Simulation summary

| compound | system | method | remark | dNN(H–Mo) for the added H, after relaxation [Å] |
|---|---|---|---|---|
| a shorted capacitor of polar (Pca21) Hf0.5Zr0.5O2 (001) between Mo(110) electrodes | 8 cation planes thick, ordered alloy, bcc Mo strained to fit the film, abrupt single-domain model, polarization counted from cubic fluorite, polarized from bottom to top, with one added H atom in the bottom electrode, one per 79 Å², neutral cell | r2SCAN+rVV10 | not checked against measurements | 1.89 |